First-principles data

Within r2SCAN+rVV10, alpha-PbO (space group P4/nmm) is found to have a distance to the next valence band of 1.48 eV.
Within r²SCAN, cubic Sc5La3O12 (space group Ia-3d, cubic) is found to have a distance to the next valence band of 0.08 eV.
Within r2SCAN+rVV10, monoclinic AgCuCs4P2 (space group C2/m, monoclinic) is found to have a distance to the next valence band of 0.55 eV.
trigonal Ta3SeBr7 (space group P3m1, trigonal) was studied in r2SCAN+rVV10, where its distance to the next valence band equals 0.00 eV.
Cs2AuHgCl (space group P4/nmm) was studied in r2SCAN+rVV10, where its distance to the next valence band equals 0.62 eV.
CsK2PbCl5 (space group Immm) was studied in r2SCAN+rVV10, where its distance to the next valence band equals 1.25 eV.
Within r²SCAN, tetragonal CuNdOSe (space group P4/nmm, tetragonal) is found to have a distance to the next valence band of 0.00 eV.
Within r2SCAN+rVV10, trigonal Mg2CaSb2 (space group P-3m1, trigonal) is found to have a distance to the next valence band of 0.09 eV.
Within r²SCAN, rhombohedral Rh3LiRb2F12 (space group R-3m, rhombohedral) is found to have a distance to the next valence band of 0.01 eV.
Within r2SCAN+rVV10, tetragonal ordered BiOI0.25Cl0.75 (space group P4mm, tetragonal) is found to have a distance to the next valence band of 0.55 eV.
orthorhombic K2HoWO8P (space group Ibca, orthorhombic) was studied in r²SCAN, where its distance to the next valence band equals 0.00 eV.
Within r²SCAN, tetragonal Sc2Sr3O5Se (space group P4/mmm, tetragonal) is found to have a distance to the next valence band of 0.00 eV.
Within r2SCAN+rVV10, tetragonal barium tritelluride (BaTe3) (space group P-421m, tetragonal) is found to have a distance to the next valence band of 0.00 eV.
triclinic C17H26N2O9 (space group P1, triclinic) was studied in r2SCAN+rVV10, where its distance to the next valence band equals 0.56 eV.
Within r²SCAN, RbCuNb3Cl9 (space group P-1) is found to have a distance to the next valence band of 0.01 eV.
Within r2SCAN+rVV10, orthorhombic Pb2BaTe3 (space group Immm, orthorhombic) is found to have a distance to the next valence band of 0.15 eV.
Li3PtSc3O8 (space group R-3m) was studied in r²SCAN, where its distance to the next valence band equals 0.01 eV.
Within r2SCAN+rVV10, monoclinic tantalum pentafluoride (TaF5) (space group C2/c, monoclinic) is found to have a distance to the next valence band of 0.00 eV.
Within r2SCAN+rVV10, Sr3Ce2ThP6 (space group C2/m) is found to have a distance to the next valence band of 0.00 eV.
Within r²SCAN, monoclinic ReErBaN4 (space group P21/m, monoclinic) is found to have a distance to the next valence band of 0.22 eV.
Within r2SCAN+rVV10, cubic KCs2AsCl6 (space group Fm-3m, cubic) is found to have a distance to the next valence band of 0.91 eV.
Within r2SCAN+rVV10, Rb4SnO3 (space group Cc) is found to have a distance to the next valence band of 0.09 eV.
Within r2SCAN+rVV10, tetragonal KRb2HTe (space group P4/mmm, tetragonal) is found to have a distance to the next valence band of 0.05 eV.
Within r²SCAN, rhombohedral NpMg2AgO6 (space group R3, rhombohedral) is found to have a distance to the next valence band of 0.00 eV.